At the ωB97X-D3(BJ) level, gaseous SeOF2⁻ (doublet, anion of: difluorooxoselenium) shows a Se–O interatomic distance of 1.625 Å, a distance from the selenium centre to a ligand fluorine atom of 1.946 Å, a θ_F-Se-F of 169 deg, a smallest ∠(F–Se–O) of 95 deg and a maximum F-Se-O angle of 96 deg.